G0W0 from r²SCAN gives CaO (using the r²SCAN-relaxed structure) a calculated minimum direct band gap of 6.90 eV. When it is measured, the smallest direct gap is 6.88 eV (NaCl type, single crystal, 2 K, direct gap at X point).